First-principles data

| Compound | Space group | System | Theory | Computed minimum direct energy gap [eV] |
|---|---|---|---|---|
| SrGeMoO6 | #149 | -2.25% (11-20) biaxial strain, out-of-plane dimension fixed | optB86b-vdW | 2.009 |
| LiInO2 | P-6m2 | at 4 GPa, started as P-6m2 | PBE0@PBE | 3.240 |